First-principles data

slab model of the antipolar orthorhombic Pbca ZrO2 (211) surface (free-standing, 4 cation layers), pristine surface, indexed using lattice parameters 10.1, 5.3 and 5.1 Å; r2SCAN+rVV10 (remark: not checked against measurements); mean d(M–O_2c) at the surface 2.00 Å; avg. Bader charge of surface O (CN = 2) -1.25 e; mean d(M–O_3c) at the surface 2.17 Å; avg. Bader charge of surface O (CN = 3) -1.34 e; mean d(M–O_4c) at the surface 2.19 Å; avg. Bader charge of surface O (CN = 4) -1.35 e
free-standing (101) slab of polar orthorhombic (Pca21) Hf0.5Zr0.5O2 with 12 cation layers, 3 H2O adsorbed per side and 1 H⁺ moved to the negative side from the positive side for every 37 Å², alternately stacked Hf and Zr planes, polar direction parallel to c; r2SCAN+rVV10 (remark: not checked against measurements); average metal–oxygen bond distance for O bonded to 2 cations at the positively poled surface 2.01 Å; mean net Bader charge of O coordinated to 2 metal atoms at the positive polar face -1.28 e; average metal–oxygen bond distance for O bonded to 3 cations at the positively poled surface 2.12 Å; mean net Bader charge of O coordinated to 3 metal atoms at the positive polar face -1.32 e; average bond length of OH coordinated to 1 cation on the positively polarized surface 2.11 Å; mean atoms-in-molecules (AIM) charge of OH linked to 1 cation on the positively poled face -0.70 e